DFT results

monoclinic Br₄ClGe₂IK₂ (Pm) by r2SCAN -> mean distance from the Br site to its first shell of neighbours 2.500 Å
monoclinic AlBrS (P2₁/m) by r2SCAN+D3(BJ) -> mean distance from the Br site to its first shell of neighbours 2.235 Å
RbZn2Br5 (C2) by HSE06 -> mean distance from the Br site to its first shell of neighbours 2.429 Å
monoclinic Br₇SrTa (P2₁/m) by r2SCAN -> mean distance from the Br site to its first shell of neighbours 2.583 Å
Ba4SiBr4 (C2/m) by PBEsol -> mean distance from the Br site to its first shell of neighbours 3.344 Å